Simulation summary

[r2SCAN on HSE06 geometries] sapphire (aluminum oxide), Ga_Al defect, charge -1, spin 1/2, about C3 symmetry, nucleus: Al with 6 O at 1.85 to 1.99 Å, 3.37 Å from the atom with the most spin, mean of 3 alike (remark: this charge is never the stable one; the isotropic part lacks core polarization): isotropic component of the aluminum-27 hyperfine interaction = 6.96 MHz, b(²⁷Al) = (A∥ − A_iso)/2 = 0.51 MHz
[DD-PBE0 on HSE06 geometries] aluminum nitride (AlN), v_Al–H_i, charge 0, spin 1, about Cs symmetry, nucleus: Al with 4 N at 1.87 to 1.89 Å, 1.87 Å from the atom with the most spin, mean of 2 alike, the lower in isotropic coupling's size of 2 such (remark: the isotropic part lacks core polarization): isotropic component of the aluminum-27 hyperfine interaction = -13.3 MHz, b(²⁷Al) = (A∥ − A_iso)/2 = 0.44 MHz